Computed values

| compound | symmetry | case | method | energy of substitution [eV] |
|---|---|---|---|---|
| WSSe | No. 187 | Fe-on-W substitution (next to 6 S), substitution level 1/8 | r2SCAN+D3(BJ) | 2.99 |